When Bi3O2S2F (I4mm, no. 107) is calculated with r²SCAN+rVV10, the D_calc is 8.19 g/cm3, the E_hull (compound itself excluded from the hull) is 13 meV per atom and the cohesive energy E_c is 3.78 eV per atom.